Computed values

Compound	Case	Method	Remark	net growth per cycle (GPC) of Co at 100 °C [atoms/nm²]	net growth per cycle (GPC) of Si at 100 °C [atoms/nm²]	net growth per cycle (GPC) of Co at 200 °C [atoms/nm²]	net growth per cycle (GPC) of Si at 200 °C [atoms/nm²]
thermal CoSi2 ALD with [Co(acac)3] as the precursor followed by SiH4 and then H2 as co-reactants on the mixed Co–Si termination of CoSi2(110)	doses: 10 Pa for 2 s then 100 Pa for 10 s then 100 Pa for 10 s, with 5 s purges, acac: acetylacetonate	a mean-field microkinetic model on optB88-vdW//rev-vdW-DF2 (worse than guessing on published processes)	this model missed its lab check; the model has no sink for the precursor's carbon, so any that stays limits growth; saturation is unsure, as dense layers rebuild the surface; no growth of CoSi2, with solid SiC favoured; that may be false, as this functional puts deposition too far uphill	0.00	0.00	0.00	0.00